First-principles data

According to HSE06 on r2SCAN geometries, an O atom (neighbours Ga at 1.84 Å (which has 4 O), Ga at 1.86 Å (4 O), In at 2.14 Å (5 O); 2.4 Å from the defect) at interstitial H (charge -1; as H on metal; nearest metals Ga at 1.9 Å, In at 1.9 Å, Ga at 3.0 Å, Ga at 3.2 Å and Ga at 3.3 Å) in amorphous InGaZnO_x (In/Ga/Zn molar ratio 2/3/1) (remark: such values missed their lab check; a learned potential made the glass; usually not the lowest form at this charge) has a NQCC C_Q for ¹⁷O of 5.66 MHz and an EFG asymmetry parameter η of 0.39.